First-principles data

| Compound | Space group | System | Theory | Remark | Result |
|---|---|---|---|---|---|
| borosilicate glass with four B to 15 Si (modelled as Si30B8O72) | - | reaction B-O + HF → B-F + H-O of one molecule with one B-O bond, at one 1.37 Å bond picked for a low transition state, with the attacked B bonded to 3 O, and the leaving O to 1 B and 1 Si at an angle of 125° to the bond | transition-state theory on r²SCAN+rVV10 | not checked against measurements; the glass is a bond-switching model; the attacked bond doesn't fully break; no tunnelling or back reaction | log₁₀ A (pre-exponential factor A in s⁻¹, with zero-point correction, 900 °C) 12.1 |
| Cu$_{2}$O(100) slab with 5.6 bridge-bonded OH per nm² (native Cu oxide model) | - | reaction [C2H5O]* + Hf(NMe2)4 → NMe2* + [C2H5O]Hf(NMe2)3 (Hf(NMe2)4 = tetrakis(dimethylamido)hafnium) at a full inhibitor layer of ethanol (bound by EtOH + OH* → C2H5O* + H2O; 5.6 per nm²), less one molecule per cell,, 1.43 nm² supercell | optB88-vdW//r²SCAN+rVV10 | not checked against measurements; from a constrained structure, not a true saddle | ΔE‡ relative to the separated reactants 1.81 eV; activation energy from the adsorbed state 2.67 eV |
| electron-impact cracking of ZrFCl$_{3}$ gas to ZrCl$_{3}$⁺ + F + 2e⁻ | - | - | B2GP-PLYP-D3(BJ)//ωB97X-D3(BJ) | not checked against measurements | thermochemical threshold at 0 K 14.33 eV |
| amorphous oxide of In and Zn in the atomic ratio 1:3 | - | H atom (neighbours Zn at 1.71 Å (which has 5 O), Zn at 1.72 Å (4 O); nearest O at 2.33 and 2.62 Å) at interstitial H (charge -1; as H on metal; nearest metals Zn at 1.7 Å, Zn at 1.7 Å, In at 2.6 Å, Zn at 2.8 Å and Zn at 3.0 Å) | LAK on r²SCAN geometries | such values missed their lab check, which had only other elements; a learned potential made the glass; usually not the lowest form at this charge; includes a lasting rearrangement of the glass | C_Q(²H) 0.064 MHz; asymmetry parameter η of the electric field gradient tensor 0.27 |
| Al | Fm-3m | O migration by the interstitial mechanism, path: the lowest for long-range travel | RPBE | the same calculation in PBEsol missed its lab check | lowest principal value of the elastic dipole difference, saddle point minus orientation-averaged ground state (positive = expansive) -1.0 eV; intermediate principal value of the saddle-point elastic dipole tensor relative to the orientation-averaged ground state (positive = expansive) 1.6 eV; max. principal value of the migration dipole tensor, transition state minus orientational average of the ground state (> 0 for expansion) 3.0 eV |
| gas-phase dissociation SiH3(nBu) → SiH2(nBu) + H | - | - | r²SCAN-D4//ωB97X-D3(BJ) | not checked against measurements | bond strength (BDE, 0 K) 3.75 eV |
| AlN in the NaCl (B1) structure containing 16.7% zinc and 16.7% silicon on the metal sites | - | fully relaxed, single Al$_{32}$Zn$_{8}$Si$_{8}$N$_{48}$ SQS | r²SCAN | not checked against measurements | a-axis lattice parameter 4.062 Å |
| 3C-silicon carbide | - | Sc at the Si position, defects of charge -1 at 1 × 10²⁰ cm⁻³, no scattering by free electrons or holes | PBEsol (partly with r²SCAN force constants) + T-matrix and Boltzmann transport | the same calculation in r2SCAN missed its lab check on dopants that give free carriers; the defect's scattering is probably a little low; from a small supercell, whose images affect the defect strongly | mean phonon scattering rate at 2 THz due solely to defect-induced IFC changes 0.23 ns⁻¹; mean phonon scattering rate at 3 THz due solely to defect-induced IFC changes 1.3 ns⁻¹; mean phonon scattering rate at 4 THz due solely to defect-induced IFC changes 5.5 ns⁻¹; mean phonon scattering rate at 6 THz due solely to defect-induced IFC changes 98 ns⁻¹; mean phonon scattering rate at 8 THz due solely to defect-induced IFC changes 120 ns⁻¹; mean phonon scattering rate at 12 THz due solely to defect-induced IFC changes 32 ns⁻¹ |
| amorphous multicomponent oxide with In, Ga and Zn cations in a mole ratio of 4:1:1 | - | O atom (bonded to 2 In and 1 Ga; to 2 In, 1 Ga and 1 Zn without the defect; 2.49 Å from the defect) at an O vacancy (charge +2; the missing O was bonded to 3 In and 1 Ga; nearest metals Ga at 1.6 Å, In at 2.1 Å, In at 2.5 Å, In at 2.8 Å and In at 3.3 Å) | r²SCAN | not checked against measurements; a learned potential made the glass; without the cell's charged background, about 0.2 eV higher per unit of positive charge; with the core hole its sign may differ | initial-state ΔBE(O 1s) vs. the O mean in the defect-free film -0.33 eV; initial-state O 1s core-level binding energy shift relative to the same atom in the defect-free structure -0.22 eV |
| unsupported (001) thin film of brookite-phase TiO$_{2}$ with 6 cation layers | - | indices referred to a 9.2 × 5.4 × 5.1 Å cell, in-plane lattice parameters optimized, as-cut areas used, clean surfaces | r²SCAN+rVV10 | this method missed its lab check | Δd_1,2/d$_{bulk}$ (cation layers counted from the surface, average of both surfaces) 8.9 %; Δd_2,3/d$_{bulk}$ (cation layers counted from the surface, average of both surfaces) -1.1 %; Δd_3,4/d$_{bulk}$ (cation layers counted from the surface, average of both surfaces) -0.8 % |
| MoO$_{2}$(C$_{2}$H$_{5}$)F + H → MoO$_{2}$F + C$_{2}$H$_{6}$ reaction with all species adsorbed on Mo(110) | - | - | RPBE//rev-vdW-DF2 | this method puts whole depositions too far uphill | reaction energy E$_{rxn}$, non-interacting separate adsorbates -0.16 eV |
| gas-phase reaction MoO2Br → MoOBr + O | - | - | RPBE//PBE0-D3(BJ) | not checked against measurements | Δ$_{r}$H(298 K) 637.9 kJ/mol |
| m-HfO$_{2}$ (-111) slab in vacuum (P21/c, 5 cation layers) | - | bare surfaces | r²SCAN+rVV10 | not checked against measurements | surface stress f along the 6.69 Å cell axis (f > 0 for tension) 3.96 N/m; τ$_{⊥}$ (surface stress normal to the 6.69 Å cell edge, tension positive) 2.42 N/m; absolute value of the shear surface stress τ$_{xy}$ with x parallel to the 6.69 Å lattice vector 0.09 N/m |
| hexagonal TaN (tantalum nitride) | P-6m2 | free-standing 0.76 nm thick (10-10) film, 6 atomic planes, top and bottom surfaces differ, upper one terminated by Ta | RPBE on rescaled r²SCAN geometries | - | Fermi-level DOS per atom 0.343 states/(eV atom) |
| β-Si$_{3}$N$_{4}$(0001) with NH$_{2}$ and NH coverages of 6.0 and 6.0 nm⁻² | - | etch step (*N)2(*NH)SiH + HCl(g) → (*N)2(*NH)SiCl + H2(g) (HCl replacing H), 1.50 nm² surface cell | r²SCAN+rVV10 | - | product Si-Cl bond length (new bond) 2.10 Å |
| amorphous In-Ga oxide (In:Ga = 2:1) | - | In atom (neighbours O at 2.06, 2.10, 2.13, 2.19 and 2.33 Å; nearest metal Ga at 3.03 Å; 4.63 Å from the defect) at an O vacancy (charge +1; the missing O was bonded to 1 In and 2 Ga; nearest metals Ga at 2.0 Å, In at 2.1 Å, Ga at 2.6 Å, Ga at 2.9 Å and In at 3.6 Å) | HSE06 on r²SCAN geometries | a learned potential made the glass; the structure isn't a minimum in HSE06; it may ionize in a larger cell; this form is never the stable one in HSE06 | s-orbital spin population in the atom's PAW sphere 0.006 electrons; p-projected spin density integrated over the atomic PAW sphere 0.001 electrons; d-orbital spin population in the atom's PAW sphere 0.000 electrons |